Computed values

Calculations on the gas-phase ion-pair formation e⁻ + SeMeBr → SeMe⁺ + Br⁻ + e⁻ with ωB97M-V//ωB97X-D3(BJ) (remark: not checked against measurements) yield a thermodynamic threshold (T = 0 K) of 7.70 eV.

With r²SCAN-D4//ωB97X-D3(BJ), we obtain for the gas-phase dissociative ionization e⁻ + InMe(NEtMe) → InMe⁺ + NEtMe + 2 e⁻ (remark: not checked against measurements) a thermodynamic threshold (T = 0 K) of 8.32 eV.

Calculations on the gas-phase dissociative ionization e⁻ + RuCpEt(CO) → RuEt(CO)⁺ (rearranged) + Cp + 2 e⁻ with r²SCAN-D4//ωB97X-D3(BJ) (remark: not checked against measurements; a ground state's spin is unsure) yield a thermodynamic threshold (T = 0 K) of 10.92 eV.

With B2GP-PLYP-D3(BJ)//ωB97X-D3(BJ), we obtain for the production of O2CH⁻ plus SiCl3 by dissociative attachment of a free electron to vapor-phase SiCl3(O2CH) (remark: not checked against measurements) a thermodynamic threshold (T = 0 K) of 1.54 eV.